Calculated properties

[r2SCAN meta-GGA] HfO2 with a NbSn metal gate (remark: a learned potential made the glass): vacuum work function of the electrode cleaved from the insulator = 4.37 eV, unrelaxed W_sep = 0.661 J/m²
[r2SCAN meta-GGA] HfSiO4 with a Hf3Al metal gate (remark: a learned potential made the glass): vacuum work function of the electrode cleaved from the insulator = 3.48 eV, unrelaxed W_sep = 2.48 J/m²
[r2SCAN meta-GGA] ZrO2 with a Co3Cr metal gate (remark: a learned potential made the glass): vacuum work function of the electrode cleaved from the insulator = 4.26 eV, unrelaxed W_sep = 2.23 J/m²
[r2SCAN meta-GGA] MoZr on amorphous HfO2 (remark: a learned potential made the glass): vacuum work function of the electrode cleaved from the insulator = 3.50 eV, unrelaxed W_sep = 3.09 J/m²